Simulation summary

crystal  system  method  remark  result
TiN(111), with a full layer of O in the places of the next N, and H on one O in three, carrying the product of Ru(chd)(CO)3 → Ru(chd)(CO)2* + CO  reaction Ru(chd)(CO)2* + H2 → Ru(chd)(CO)(H2)* + CO, surface cell area 0.93 nm², p = 10 Pa  transition-state theory on r2SCAN+rVV10  not checked against measurements; the ligand could probably leave far faster unaided; the saddle may be that of another motion; with estimated vibrations  log10 of the net rate per site in s⁻¹, ignoring competing reactions (150 °C) -18.8; log10 of the net rate per site in s⁻¹, ignoring competing reactions (250 °C) -14.7; log10 of the net rate per site in s⁻¹, ignoring competing reactions (350 °C) -11.9; log10 of the net rate per site in s⁻¹, ignoring competing reactions (450 °C) -9.9
clean W(110) surface  MoOCl4 adsorbed on a full inhibitor layer of butanethiol (bound by BuSH → C4H9S* + ½ H2; 6.1 per nm²), less one molecule per cell,, surface cell area 1.48 nm²  r2SCAN+rVV10  the reference layer relaxed to a lower form  shortest distance from the molecule's Mo to an inhibitor's S 2.47 Å; shortest distance from the molecule's Cl to the surface's W 2.39 Å; shortest distance from the molecule's O to the surface's W 2.02 Å; height of the precursor's Mo above the undisturbed layer's top heavy atom -4.4 Å; net Bader charge of the adsorbed molecule -2.08 e
clean Ru(10-10) surface  reaction Hf(NMe2)4 → Hf(NMe2)3* + NMe2* (Hf(NMe2)4 = tetrakis(dimethylamido)hafnium) at a full inhibitor layer of aniline (bound by aniline → C6H6N* + ½ H2; 3.3 per nm²), surface cell area 0.92 nm²  optB88-vdW//r2SCAN+rVV10  not checked against measurements; crowded by its periodic images; its electronic state is in doubt; r2SCAN+rVV10's magnetism here may be an artefact; the inhibitors move aside, over an unknown barrier  activation barrier (from the adsorbed state) 2.95 eV
bare Cu(111)  reaction Cu(dmap)2 → Cu(dmap)* + dmap* (Cu(dmap)2 = bis(1-dimethylamino-2-propoxo)copper), 1.48 nm² cell  RPBE//r2SCAN+rVV10  r2SCAN+rVV10 missed its lab check on barriers; a higher saddle may lie on the way  transition-state energy (relative to the separated reactants) 0.87 eV
dried a-SiO2 with strained, exposed Si sites and 1.4 free OH/nm²  reaction O-H* + RuCp2 → O-Ru(C5H5)* + CpH (RuCp2 = bis(cyclopentadienyl)ruthenium), surface cell area 1.45 nm²  ωB97M-V//r2SCAN+rVV10  not checked against measurements; one patch of a glass that a learned potential made; the slab has a lower form  reaction energy (from the separated reactants to the adsorbed products) 0.63 eV; reaction energy (from the separated reactants to the separated products) 2.07 eV; desorption energy of the gaseous product 1.44 eV
clean, unfunctionalized surface of amorphous HfO2  reaction MoO2Cl2 → MoO2Cl* + Cl* at a full inhibitor layer of aniline (bound by aniline → C6H6N* + H*; 1.7 per nm²), surface cell area 1.19 nm²  rev-vdW-DF2//r2SCAN+rVV10  not checked against measurements; in the adsorbed product the ligand only bridges to the surface; one patch of a glass that a learned potential made  reaction energy (from the separated reactants to the adsorbed products) -0.88 eV
amorphous WO3 with 4.1 OH per nm² (a model of tungsten's native oxide), carrying the product of O-H* + Ru(dmbd)(CO)3 → O-Ru(CO)3(dmbd·H)*  H2 adsorbed, surface cell area 1.46 nm²  r2SCAN+rVV10  one patch of a glass that a learned potential made  shortest distance from the molecule's H to the surface's H 2.20 Å; net Bader charge of the adsorbed molecule 0.01 e
β-Si3N4(0001) surface terminated with 6.0 Si-H and 6.0 NH groups per nm²  tetrakis(dimethylamido)hafnium adsorbed, surface cell area 1.50 nm², p = 10 Pa  transition-state theory on rev-vdW-DF2//r2SCAN+rVV10  not checked against measurements  log10 of the equilibrium fractional coverage by the intact molecule, ignoring reactions (250 °C) -11.5